Relaxed structures from a DFT study of Te on C's site in B4C (Cm)

They can include metastable forms and reference structures, such as a clean host or a free molecule. Learned potentials proposed many of the starting structures, and made any amorphous part.

A periodic cell (B96C23Te, charge -1, atomic moments summing to 0.6 μB), relaxed in r2SCAN with forces of up to 0.27 eV/Å left:
120
Lattice="-4.8622 0 8.8409 -8.7521 -5.594 -0.0004 8.7521 -5.594 0.0004" pbc="T T T"
B 0.004 -5.582 0.013
B 0.918 -9.774 0.547
B -3.48 -6.997 0.497
B 0.885 -7.015 0.54
B 5.276 -6.924 0.51
B 5.299 -4.257 0.518
B -3.5 -4.186 0.495
B 0.865 -4.13 0.522
B 0.706 -1.527 0.534
B -6.401 -6.808 0.901
B -1.966 -9.31 1.324
B -1.956 -7.517 1.341
B 2.384 -6.458 1.344
B 2.385 -4.68 1.334
B -1.978 -3.647 1.33
B -1.983 -1.851 1.325
B -0.582 -10.254 1.4
B -4.913 -7.583 1.424
B 3.818 -7.4 1.4
B 3.847 -3.761 1.405
B -4.965 -3.584 1.413
B -0.61 -0.857 1.417
B -0.559 -6.485 1.456
B -6.319 -4.678 1.475
B -0.568 -4.668 1.451
B -3.398 -7.179 2.18
B -3.447 -3.986 2.165
B 0.856 -9.706 2.292
B -7.729 -6.969 2.256
B 0.96 -6.983 2.285
B 5.337 -6.917 2.26
B 5.347 -4.249 2.273
B 0.953 -4.142 2.282
B -5.927 -6.075 2.383
B -2.502 -8.453 2.785
B 1.838 -5.563 2.796
B -2.527 -2.723 2.781
B -4.33 -8.461 2.893
B -8.862 -5.56 2.902
B 0.054 -5.565 2.936
B -4.357 -2.699 2.871
C 1.083 -8.332 3.113
C 5.467 -5.588 3.111
B -7.247 -5.476 3.085
C 1.093 -2.758 3.105
Te -3.743 -5.577 3.335
B -0.26 -8.398 3.555
B 4.123 -5.584 3.584
B -0.251 -2.756 3.577
C -1.587 -8.388 4.101
C -6.22 -5.658 4.137
C 2.788 -5.585 4.088
C -1.592 -2.774 4.091
B -6.793 -8.398 4.437
C -5.052 -8.387 4.396
B -11.195 -5.591 4.447
C -9.501 -5.588 4.409
B -6.785 -2.788 4.417
C -5.057 -2.788 4.37
C -0.595 -5.573 4.47
B -2.216 -5.568 4.643
B 2.841 -6.956 4.945
B -5.902 -4.263 4.889
B -1.554 -9.751 4.957
B -1.494 -7.053 5.006
B -5.967 -6.949 4.957
B 2.845 -4.226 4.952
B -1.495 -4.094 5.026
B -1.555 -1.427 4.978
B -4.4 -9.271 5.768
B -4.399 -7.459 5.763
B -8.803 -6.505 5.796
B 0.009 -6.488 5.81
B -8.793 -4.698 5.766
B 0 -4.665 5.825
B -7.357 -3.707 5.831
B -4.393 -3.72 5.754
B -4.4 -1.914 5.763
B -2.995 -10.265 5.855
B -7.368 -7.499 5.883
B 1.415 -7.48 5.863
B -2.936 -6.485 5.942
B -2.934 -4.659 5.947
B 1.416 -3.706 5.881
B -3.001 -0.906 5.871
B -5.818 -9.813 6.693
B -1.472 -9.756 6.695
B -5.845 -6.971 6.706
B -1.44 -7.003 6.741
B -5.848 -4.232 6.661
B -5.822 -1.386 6.685
B -1.489 -1.427 6.737
B -1.469 -4.116 6.781
B -4.951 -8.384 7.22
B -9.363 -5.588 7.218
B -0.568 -5.571 7.245
B -4.955 -2.829 7.191
B -6.737 -8.412 7.333
B -11.178 -5.562 7.312
B -6.753 -2.796 7.3
B -2.36 -5.567 7.388
C -1.344 -8.382 7.522
C -5.731 -5.591 7.529
C 3.055 -5.597 7.494
C -1.402 -2.778 7.599
B -2.682 -8.397 8.015
B -7.077 -5.588 8
B 1.727 -5.594 7.993
C -4.013 -8.385 8.53
C -8.415 -5.587 8.522
C 0.394 -5.588 8.501
C -4.09 -2.816 8.488
B -2.608 -2.474 8.487
B -4.857 -11.181 8.834
C -7.461 -8.428 8.801
B -0.48 -8.346 8.824
C -3.12 -5.574 8.84
C -11.886 -5.545 8.777
C -7.49 -2.772 8.787
B -0.408 -2.845 8.791

A periodic cell (B96C23Te, charge +1, atomic moments summing to 0.6 μB), relaxed in r2SCAN with forces of up to 0.40 eV/Å left:
120
Lattice="-4.8622 0 8.8409 -8.7521 -5.594 -0.0004 8.7521 -5.594 0.0004" pbc="T T T"
B -0.017 -5.594 0.002
B 0.874 -9.747 0.505
B -3.515 -7.006 0.455
B 0.863 -7.03 0.519
B 5.263 -6.925 0.495
B 5.264 -4.26 0.494
B -3.512 -4.179 0.456
B 0.86 -4.155 0.519
B 0.877 -1.436 0.505
B -1.989 -9.337 1.316
B -1.988 -7.55 1.301
B -6.365 -6.5 1.34
B 2.363 -6.481 1.329
B -6.365 -4.687 1.336
B 2.363 -4.708 1.326
B -1.989 -3.639 1.302
B -1.988 -1.851 1.314
B -0.571 -10.289 1.396
B -4.99 -7.567 1.371
B 3.795 -7.415 1.382
B -0.585 -6.506 1.436
B -0.586 -4.678 1.433
B 3.794 -3.768 1.384
B -4.989 -3.615 1.375
B -0.571 -0.895 1.399
B -3.485 -7.252 2.113
B -3.483 -3.936 2.117
B 0.929 -9.763 2.25
B 5.319 -6.918 2.244
B 5.319 -4.266 2.243
B 0.931 -1.421 2.249
B 0.941 -7.017 2.268
B 0.94 -4.167 2.269
B -2.542 -8.473 2.767
B -6.968 -5.591 2.773
B 1.824 -5.592 2.781
B -2.542 -2.712 2.769
B -4.392 -8.488 2.861
B -8.752 -5.592 2.867
B 0.044 -5.593 2.917
B -4.391 -2.698 2.861
C 1.069 -8.391 3.09
C 5.453 -5.592 3.094
C 1.07 -2.793 3.089
Te -3.507 -5.592 3.171
B -0.271 -8.405 3.564
B 4.112 -5.591 3.573
B -0.271 -2.778 3.561
C -1.612 -8.397 4.075
C 2.773 -5.591 4.071
C -1.61 -2.784 4.075
C -6.314 -5.592 4.159
C -5.077 -8.412 4.367
B 1.937 -8.382 4.411
C -9.449 -5.591 4.38
B 6.324 -5.593 4.411
C -5.076 -2.773 4.367
B 1.936 -2.805 4.411
C -0.581 -5.59 4.453
B -4.937 -5.599 4.619
B -2.168 -5.588 4.652
B -1.555 -9.76 4.938
B 2.832 -6.955 4.931
B 2.834 -4.23 4.932
B -1.553 -1.423 4.937
B -1.486 -7.088 5.004
B -6.059 -6.936 4.978
B -6.049 -4.251 4.977
B -1.488 -4.094 5.005
B -4.415 -9.275 5.736
B -4.44 -7.399 5.711
B -4.437 -3.781 5.718
B -4.414 -1.91 5.734
B -3.003 -10.273 5.839
B -8.809 -6.499 5.767
B 0.015 -6.499 5.803
B -8.807 -4.689 5.765
B 0.016 -4.689 5.801
B -3.004 -0.909 5.84
B -7.412 -7.513 5.885
B 1.406 -7.467 5.865
B -2.928 -6.498 5.927
B -2.927 -4.681 5.925
B -7.408 -3.672 5.887
B 1.405 -3.716 5.866
B -5.824 -9.809 6.674
B -1.492 -9.767 6.685
B -5.913 -6.98 6.724
B -1.433 -7.023 6.727
B 2.927 -6.967 6.674
B -5.909 -4.203 6.725
B -1.432 -4.162 6.729
B -1.493 -1.416 6.684
B -4.967 -8.367 7.186
B -9.372 -5.592 7.203
B -0.565 -5.592 7.23
B -4.967 -2.815 7.187
B -6.765 -8.422 7.324
B -11.167 -5.592 7.314
B -6.767 -2.763 7.324
B -2.368 -5.593 7.373
C -1.354 -8.395 7.506
C -5.754 -5.592 7.528
C 3.07 -5.592 7.478
C -1.355 -2.789 7.506
B 1.723 -5.591 7.941
B -2.697 -8.392 7.985
B -7.098 -5.593 7.992
B -2.697 -2.794 7.986
C -4.035 -8.379 8.487
C -8.435 -5.592 8.508
C 0.397 -5.591 8.48
C -4.035 -2.804 8.488
C -7.499 -8.431 8.783
B -0.492 -8.347 8.803
C -11.876 -5.59 8.803
C -3.139 -5.592 8.824
C -7.498 -2.751 8.783
B -0.492 -2.84 8.802
B -4.847 0.001 8.813

A periodic cell (B96C23Te, charge +4), relaxed in r2SCAN with forces of up to 0.26 eV/Å left:
120
Lattice="-4.8622 0 8.8409 -8.7521 -5.594 -0.0004 8.7521 -5.594 0.0004" pbc="T T T"
C 1.735 -5.592 0.029
B 0.017 -5.592 0.057
B -3.481 -6.989 0.417
B -3.478 -4.199 0.416
B 0.872 -9.751 0.504
B 0.864 -7.045 0.536
B 5.253 -6.929 0.49
B 5.256 -4.257 0.488
B 0.861 -4.137 0.538
B 0.874 -1.432 0.503
B -1.986 -9.329 1.319
B -4.983 -7.555 1.325
B -1.996 -7.525 1.308
B -6.362 -6.507 1.298
B -6.362 -4.68 1.297
B 2.361 -4.702 1.347
B -1.995 -3.662 1.31
B -4.981 -3.629 1.329
B -1.986 -1.861 1.316
B -0.556 -10.287 1.41
B 3.789 -7.424 1.375
B -0.6 -6.508 1.431
B 2.36 -6.488 1.352
B -0.6 -4.675 1.427
B 3.788 -3.759 1.376
B -0.556 -0.896 1.411
B -3.499 -7.202 2.109
B -3.495 -3.986 2.111
B 0.958 -9.765 2.25
B 5.315 -6.923 2.233
B 5.315 -4.263 2.232
B 0.96 -1.419 2.249
B 0.924 -7.02 2.276
B 0.924 -4.166 2.277
B -6.88 -5.591 2.746
B -4.387 -8.479 2.832
B -2.565 -8.451 2.755
B 1.798 -5.593 2.799
B -4.385 -2.707 2.833
B -2.562 -2.734 2.757
B -8.702 -5.592 2.884
B -0.007 -5.594 2.898
C 1.055 -8.397 3.084
C 5.446 -5.593 3.08
C 1.058 -2.788 3.081
Te -3.911 -5.595 3.24
B -0.296 -8.41 3.539
B 4.101 -5.594 3.541
B -0.293 -2.772 3.537
C -5.911 -5.593 4.035
C -1.64 -8.386 4.063
C 2.766 -5.592 4.073
C -1.636 -2.795 4.063
C -5.09 -8.394 4.342
C -5.091 -2.787 4.343
B 1.926 -8.379 4.383
C -9.449 -5.592 4.358
C -0.73 -5.59 4.398
B 6.321 -5.593 4.389
B 1.927 -2.81 4.381
B -2.372 -5.589 4.603
B -1.562 -9.756 4.917
B -5.948 -6.959 4.868
B 2.816 -6.951 4.922
B -5.944 -4.227 4.871
B 2.819 -4.234 4.92
B -1.56 -1.428 4.917
B -1.551 -7.075 4.953
B -1.552 -4.108 4.954
B -4.409 -9.3 5.747
B -8.813 -6.489 5.723
B -8.813 -4.697 5.722
B -4.41 -1.885 5.748
B -2.989 -10.28 5.833
B -7.398 -7.462 5.808
B -4.479 -7.502 5.754
B 1.368 -7.486 5.834
B -0.063 -6.509 5.762
B -0.061 -4.681 5.762
B -7.397 -3.72 5.811
B -4.479 -3.684 5.759
B 1.37 -3.699 5.835
B -2.989 -0.902 5.835
B -2.967 -4.676 5.949
B -2.971 -6.501 5.95
B -4.419 -5.581 6.347
B -1.476 -9.766 6.668
B -5.922 -7.033 6.674
B -1.473 -7.032 6.731
B 2.898 -6.954 6.671
B -1.471 -4.152 6.731
B 2.902 -4.228 6.668
B -5.92 -4.148 6.676
B -1.475 -1.417 6.668
B -4.993 -8.406 7.214
B -9.334 -5.592 7.177
B -0.577 -5.592 7.209
B -4.995 -2.772 7.218
B -6.802 -8.434 7.314
B -11.141 -5.593 7.31
B -6.801 -2.75 7.317
C -5.519 -5.588 7.443
B -2.353 -5.592 7.448
C -1.365 -8.396 7.491
C 3.044 -5.589 7.491
C -1.365 -2.788 7.492
B -6.98 -5.601 7.718
B -2.696 -8.431 8.014
B 1.712 -5.591 7.994
B -2.695 -2.752 8.015
C -8.279 -5.593 8.417
C -4.047 -8.379 8.488
C 0.365 -5.594 8.463
C -4.045 -2.802 8.489
C -7.508 -8.42 8.778
B -0.487 -8.352 8.784
B -13.594 -5.592 8.812
C -11.872 -5.591 8.786
C -7.507 -2.764 8.78
B -0.487 -2.837 8.783

A periodic cell (B96C23Te, charge +3, atomic moments summing to 0.6 μB), relaxed in r2SCAN with forces of up to 0.19 eV/Å left:
120
Lattice="-4.8622 0 8.8409 -8.7521 -5.594 -0.0004 8.7521 -5.594 0.0004" pbc="T T T"
B 0.013 -5.593 0.031
C 1.742 -5.593 0.024
B -3.477 -6.98 0.422
B -3.474 -4.207 0.421
B 0.868 -9.75 0.499
B 0.865 -7.041 0.526
B 5.257 -6.933 0.496
B 5.259 -4.254 0.494
B 0.862 -4.143 0.529
B 0.871 -1.434 0.499
B -1.988 -9.321 1.323
B -4.98 -7.55 1.329
B -1.998 -7.517 1.314
B -6.367 -6.507 1.299
B -6.367 -4.681 1.297
B 2.361 -4.702 1.346
B -1.997 -3.671 1.316
B -4.979 -3.635 1.332
B -1.988 -1.869 1.321
B -0.561 -10.286 1.405
B 3.791 -7.428 1.377
B -0.598 -6.505 1.422
B 2.361 -6.489 1.351
B -0.598 -4.68 1.42
B 3.79 -3.756 1.378
B -0.561 -0.898 1.407
B -3.502 -7.187 2.121
B -3.499 -4.001 2.122
B 0.95 -9.764 2.244
B 5.314 -6.928 2.238
B 5.314 -4.259 2.236
B 0.952 -1.422 2.243
B 0.921 -7.018 2.269
B 0.921 -4.169 2.271
B -6.896 -5.592 2.741
B -4.389 -8.476 2.836
B -2.566 -8.444 2.76
B 1.798 -5.594 2.795
B -4.388 -2.712 2.837
B -2.564 -2.742 2.762
B -8.709 -5.593 2.878
B -0.003 -5.593 2.896
C 1.047 -8.396 3.079
C 5.441 -5.593 3.082
C 1.051 -2.79 3.077
Te -3.932 -5.596 3.285
B -0.301 -8.399 3.544
B -0.296 -2.782 3.544
B 4.098 -5.595 3.554
C -5.953 -5.596 4.032
C -1.642 -8.382 4.071
C 2.761 -5.594 4.074
C -1.637 -2.799 4.07
C -5.09 -8.39 4.346
C -5.094 -2.799 4.345
B 1.916 -8.381 4.386
C -9.453 -5.592 4.358
C -0.717 -5.591 4.403
B 6.318 -5.593 4.392
B 1.921 -2.808 4.384
B -2.356 -5.587 4.614
B -1.564 -9.755 4.919
B -5.963 -6.966 4.869
B 2.814 -6.954 4.923
B -5.959 -4.224 4.868
B 2.816 -4.235 4.922
B -1.563 -1.429 4.919
B -1.563 -7.069 4.968
B -1.559 -4.113 4.969
B -4.414 -9.3 5.742
B -8.815 -6.491 5.724
B -8.814 -4.698 5.723
B -4.411 -1.887 5.744
B -2.994 -10.28 5.833
B -7.4 -7.47 5.812
B -4.472 -7.502 5.752
B 1.371 -7.48 5.833
B -0.052 -6.505 5.765
B -0.048 -4.685 5.767
B -7.397 -3.718 5.814
B -4.473 -3.677 5.759
B 1.373 -3.706 5.835
B -2.994 -0.902 5.835
B -2.959 -6.495 5.969
B -2.944 -4.68 5.977
B -4.436 -5.54 6.26
B -1.476 -9.766 6.67
B -5.921 -7.032 6.666
B -1.461 -7.02 6.742
B 2.892 -6.955 6.668
B -1.453 -4.162 6.744
B 2.897 -4.225 6.666
B -5.92 -4.146 6.672
B -1.477 -1.417 6.67
B -4.988 -8.407 7.201
B -9.337 -5.592 7.18
B -0.552 -5.593 7.218
B -4.99 -2.769 7.207
B -6.794 -8.424 7.317
B -11.144 -5.593 7.309
B -6.794 -2.758 7.321
C -5.514 -5.588 7.414
B -2.326 -5.593 7.45
C -1.358 -8.397 7.495
C 3.052 -5.589 7.481
C -1.358 -2.786 7.497
B -6.98 -5.598 7.67
B -2.693 -8.424 8.003
B 1.723 -5.591 7.982
B -2.692 -2.76 8.008
C -8.272 -5.593 8.409
C -4.043 -8.38 8.481
C 0.388 -5.594 8.477
C -4.042 -2.802 8.483
C -7.505 -8.416 8.784
B -0.483 -8.357 8.789
C -11.874 -5.591 8.786
B 3.906 -5.593 8.809
C -7.505 -2.768 8.786
B -0.483 -2.831 8.789

A periodic cell (B96C23Te, charge +1, atomic moments summing to 0.6 μB), relaxed in r2SCAN with forces of up to 0.47 eV/Å left:
120
Lattice="-4.8622 0 8.8409 -8.7521 -5.594 -0.0004 8.7521 -5.594 0.0004" pbc="T T T"
B 4.392 -8.37 0.01
B 4.391 -2.816 0.011
B 0.906 -9.731 0.431
B 0.907 -1.451 0.431
B -3.505 -6.959 0.527
B 0.845 -7.025 0.518
B 5.251 -6.938 0.532
B -3.501 -4.225 0.525
B 0.843 -4.158 0.52
B 5.253 -4.246 0.531
B -6.321 -4.68 1.25
B -0.545 -10.243 1.295
B -1.994 -9.288 1.337
B -2.005 -7.488 1.347
B -6.322 -6.507 1.251
B 2.36 -6.494 1.345
B 2.361 -4.692 1.344
B -2.005 -3.699 1.35
B -1.992 -1.899 1.334
B -0.544 -0.938 1.298
B -4.934 -7.496 1.404
B 3.801 -7.467 1.433
B -0.594 -6.497 1.432
B -0.593 -4.685 1.43
B -4.933 -3.686 1.406
B 3.801 -3.715 1.437
B 1.018 -9.725 2.145
B 1.019 -1.459 2.143
B -3.454 -6.967 2.27
B 0.915 -7.015 2.27
B 5.319 -6.962 2.282
B -3.45 -4.218 2.269
B 0.915 -4.168 2.271
B 5.32 -4.223 2.281
B -8.558 -5.59 2.485
B -6.842 -5.593 2.651
B -2.577 -8.379 2.788
B 1.794 -5.592 2.789
B -2.577 -2.805 2.788
B -4.374 -8.391 2.896
B -0.002 -5.592 2.907
B -4.374 -2.795 2.895
C 1.031 -8.419 3.078
C -3.345 -5.593 3.102
C 5.428 -5.593 3.111
C 1.031 -2.765 3.079
B -0.317 -8.357 3.566
B -4.685 -5.592 3.599
B 4.076 -5.595 3.556
B -0.317 -2.826 3.568
C -1.659 -8.338 4.092
C -6.047 -5.593 4.063
C 2.744 -5.592 4.07
C -1.66 -2.848 4.093
C -5.112 -8.387 4.383
B 1.908 -8.376 4.414
Te -9.091 -5.602 4.377
B -2.472 -5.594 4.425
C -0.728 -5.592 4.4
C -5.112 -2.797 4.382
B 1.908 -2.81 4.414
B 6.191 -5.591 4.491
B -5.995 -6.962 4.944
B 2.793 -6.944 4.931
B -5.991 -4.224 4.943
B 2.796 -4.241 4.93
B -1.584 -6.997 4.952
B -1.588 -4.19 4.951
B -1.753 -9.562 5.076
B -1.753 -1.63 5.083
B -4.475 -9.283 5.765
B -4.466 -7.484 5.751
B -0.075 -6.486 5.774
B -0.075 -4.703 5.77
B -4.465 -3.706 5.752
B -4.474 -1.906 5.759
B -3.076 -10.25 5.905
B -7.389 -7.593 5.925
B 1.365 -7.433 5.852
B -3.036 -6.499 5.862
B -3.036 -4.688 5.859
B 1.365 -3.752 5.852
B -7.388 -3.593 5.925
B -3.078 -0.934 5.902
B -8.875 -6.881 6.036
B -8.867 -4.315 6.029
B -5.893 -6.974 6.694
B -1.508 -7.005 6.702
B 2.877 -6.954 6.676
B -5.892 -4.211 6.693
B -1.509 -4.181 6.701
B 2.877 -4.232 6.676
B -1.601 -9.725 6.775
B -1.607 -1.456 6.782
B -5.011 -8.387 7.197
B -9.352 -5.594 7.219
B -0.631 -5.592 7.222
B -5.009 -2.798 7.196
B -6.771 -8.431 7.344
B -11.19 -5.591 7.34
B -2.434 -5.593 7.333
B -6.771 -2.756 7.345
C -5.769 -5.593 7.514
C 3.024 -5.593 7.475
C -1.367 -8.343 7.57
C -1.367 -2.845 7.571
B -2.712 -8.327 7.998
B -7.106 -5.592 8.007
B 1.68 -5.593 7.963
B -2.712 -2.854 8
C -4.057 -8.359 8.461
C -8.436 -5.592 8.529
C 0.345 -5.591 8.494
C -4.058 -2.822 8.462
C -7.505 -8.402 8.822
C -11.874 -5.588 8.761
B -4.892 -5.592 8.835
C -3.157 -5.591 8.818
B 3.91 -5.592 8.754
C -7.504 -2.782 8.822

A periodic cell (B96C23Te, charge -1, atomic moments summing to 0.7 μB), relaxed in r2SCAN with forces of up to 0.40 eV/Å left:
120
Lattice="-4.8622 0 8.8409 -8.7521 -5.594 -0.0004 8.7521 -5.594 0.0004" pbc="T T T"
B -4.345 -8.405 0.01
B 0.916 -9.743 0.439
B 0.921 -1.455 0.442
B 0.867 -7.022 0.51
B 5.266 -6.956 0.518
B -3.48 -4.254 0.533
B 0.857 -4.175 0.513
B 5.266 -4.241 0.532
B -3.477 -6.959 0.552
B -0.525 -10.263 1.32
B -6.311 -6.512 1.267
B 2.378 -6.495 1.337
B -6.311 -4.692 1.254
B 2.378 -4.699 1.339
B -1.979 -1.909 1.332
B -0.532 -0.947 1.31
B -1.977 -9.294 1.353
B -4.918 -7.502 1.412
B -1.984 -7.497 1.354
B 3.814 -7.479 1.411
B -0.577 -6.507 1.432
B -0.579 -4.695 1.429
B -4.916 -3.693 1.4
B -1.985 -3.707 1.355
B 3.812 -3.712 1.431
B 1.035 -9.735 2.148
B 1.03 -1.466 2.162
B -3.435 -6.978 2.282
B 0.94 -7.028 2.265
B 5.325 -6.967 2.264
B -3.429 -4.212 2.275
B 0.934 -4.181 2.267
B 5.325 -4.222 2.273
B -8.555 -5.637 2.536
B -6.839 -5.597 2.67
B -2.556 -8.374 2.796
B 1.819 -5.601 2.784
B -2.552 -2.791 2.792
B -4.363 -8.403 2.896
B 0.02 -5.605 2.896
B -4.356 -2.789 2.884
C 1.03 -8.404 3.064
C -3.313 -5.589 3.102
C 5.399 -5.599 3.063
C 1.047 -2.781 3.078
B -4.65 -5.602 3.587
B 4.099 -5.604 3.643
B -0.294 -2.77 3.584
B -0.293 -8.599 3.702
C -1.694 -8.314 4.122
C -6.004 -5.597 4.06
C 2.739 -5.595 4.096
C -1.626 -2.794 4.107
C -5.107 -8.394 4.389
B 1.918 -8.399 4.404
B -2.442 -5.573 4.424
C -0.702 -5.592 4.394
Te -9.145 -5.216 4.402
C -5.089 -2.791 4.373
B 1.909 -2.802 4.422
B 6.1 -5.579 4.482
B -5.97 -6.962 4.945
B -1.579 -6.986 4.938
B 2.792 -6.962 4.936
B -5.911 -4.222 4.942
B -1.553 -4.164 4.947
B 2.774 -4.239 4.945
B -1.664 -1.486 5.032
B -1.99 -9.556 5.067
B -4.395 -3.681 5.748
B -4.448 -1.904 5.749
B -4.503 -9.288 5.776
B -4.451 -7.483 5.752
B -0.062 -6.499 5.768
B -0.057 -4.705 5.767
B -3.185 -10.328 5.897
B -7.383 -7.554 5.919
B 1.368 -7.489 5.853
B -3.016 -6.484 5.859
B -2.992 -4.67 5.853
B 1.359 -3.726 5.863
B -3.088 -0.914 5.876
B -8.793 -6.656 6.027
B -7.277 -3.672 5.953
B -8.338 -4.889 6.386
B -1.492 -7.01 6.693
B 2.888 -6.97 6.68
B -5.865 -6.947 6.698
B -10.155 -4.169 6.674
B -5.752 -4.219 6.694
B -1.483 -4.18 6.699
B 2.856 -4.215 6.693
B -1.547 -1.452 6.756
B -4.999 -8.376 7.202
B -0.617 -5.597 7.216
B -4.947 -2.791 7.19
B -11.214 -5.597 7.322
B -2.419 -5.595 7.329
B -6.714 -2.778 7.345
B -6.771 -8.401 7.35
B -9.489 -5.64 7.396
C -1.326 -8.386 7.516
C -5.787 -5.575 7.508
C 3.022 -5.597 7.48
B -7.295 -5.487 7.606
C -1.338 -2.84 7.551
B -2.671 -8.392 7.967
B 1.683 -5.594 7.972
B -2.677 -2.831 7.997
C -4.017 -8.37 8.456
C 0.352 -5.595 8.495
C -4.018 -2.822 8.472
C -8.441 -5.627 8.601
C -7.488 -8.389 8.833
C -11.872 -5.603 8.764
B -4.935 -5.604 8.826
C -3.152 -5.592 8.809
B 3.914 -5.599 8.766
B -9.206 -2.796 8.83
C -7.473 -2.809 8.819

A periodic cell (B96C23Te, charge +1, atomic moments summing to 0.6 μB), relaxed in r2SCAN with forces of up to 0.57 eV/Å left:
120
Lattice="-4.8622 0 8.8409 -8.7521 -5.594 -0.0004 8.7521 -5.594 0.0004" pbc="T T T"
B -4.348 -8.405 0.005
B 0.917 -9.736 0.435
B 0.921 -1.453 0.441
B -3.478 -6.959 0.536
B 0.857 -7.026 0.519
B 5.264 -6.951 0.524
B -3.483 -4.236 0.539
B 0.85 -4.174 0.524
B 5.263 -4.244 0.527
B -0.532 -10.252 1.305
B -1.983 -9.292 1.343
B -1.993 -7.493 1.345
B -6.308 -6.504 1.259
B 2.373 -6.501 1.349
B -6.308 -4.685 1.255
B 2.372 -4.702 1.347
B -1.98 -1.906 1.338
B -0.534 -0.944 1.306
B -4.92 -7.494 1.403
B 3.811 -7.48 1.421
B -0.587 -6.506 1.434
B -0.586 -4.693 1.437
B -4.918 -3.691 1.407
B -1.989 -3.704 1.36
B 3.808 -3.711 1.43
B 1.031 -9.734 2.149
B 1.037 -1.464 2.158
B -3.441 -6.968 2.272
B 0.925 -7.025 2.276
B 5.323 -6.972 2.27
B -3.432 -4.216 2.28
B 0.93 -4.177 2.273
B 5.32 -4.218 2.27
B -8.535 -5.609 2.498
B -6.826 -5.595 2.668
B -2.573 -8.374 2.778
B 1.803 -5.601 2.796
B -2.557 -2.798 2.796
B -4.367 -8.394 2.893
B 0.01 -5.597 2.91
B -4.36 -2.796 2.894
C 1.033 -8.44 3.095
C -3.313 -5.593 3.103
C 5.389 -5.597 3.075
C 1.053 -2.772 3.08
B -0.322 -8.321 3.567
B -4.651 -5.601 3.591
B 4.05 -5.61 3.558
B -0.293 -2.826 3.563
C -1.669 -8.308 4.091
C -6.008 -5.597 4.063
C 2.73 -5.603 4.098
C -1.624 -2.824 4.106
Te -9.197 -5.43 4.347
C -5.099 -8.391 4.385
B -2.447 -5.582 4.426
C -0.705 -5.591 4.405
B -6.835 -2.816 4.43
C -5.093 -2.797 4.381
B 1.916 -2.801 4.422
B 6.076 -5.585 4.478
B -5.961 -6.961 4.943
B 2.792 -6.967 4.942
B -5.915 -4.231 4.946
B 2.798 -4.237 4.94
B -1.867 -9.571 5.002
B -1.576 -6.982 4.955
B -1.557 -4.181 4.956
B -1.69 -1.544 5.029
B -4.469 -9.275 5.775
B -4.442 -7.482 5.753
B -0.058 -6.504 5.781
B -0.05 -4.71 5.775
B -4.399 -3.687 5.751
B -4.452 -1.905 5.758
B -3.099 -10.289 5.904
B -7.36 -7.555 5.925
B 1.367 -7.493 5.868
B -3.017 -6.49 5.864
B -2.997 -4.68 5.858
B 1.373 -3.731 5.863
B -3.078 -0.911 5.886
B -7.281 -3.683 5.963
B -8.764 -6.661 6.076
B -8.461 -4.815 6.285
B -5.857 -6.956 6.698
B -1.492 -7.014 6.702
B 2.888 -6.971 6.686
B -10.195 -4.161 6.698
B -5.768 -4.22 6.698
B -1.483 -4.186 6.703
B 2.881 -4.22 6.688
B -1.546 -1.46 6.761
B -4.989 -8.378 7.204
B -0.614 -5.6 7.225
B -4.953 -2.795 7.2
B -6.758 -8.411 7.35
B -11.199 -5.588 7.327
B -2.419 -5.6 7.338
B -9.468 -5.637 7.378
B -6.723 -2.778 7.357
C -1.334 -8.387 7.527
C -5.771 -5.583 7.511
C 3.027 -5.597 7.476
C -1.349 -2.839 7.551
B -7.229 -5.495 7.707
B -2.676 -8.359 7.989
B 1.686 -5.594 7.971
B -2.684 -2.863 8.014
C -4.022 -8.363 8.464
C 0.355 -5.596 8.499
C -4.025 -2.826 8.48
C -8.432 -5.602 8.579
C -7.489 -8.392 8.824
C -11.871 -5.593 8.764
B -4.921 -5.603 8.836
C -3.156 -5.598 8.82
B 3.915 -5.597 8.759
B -9.208 -2.792 8.837
C -7.477 -2.801 8.827
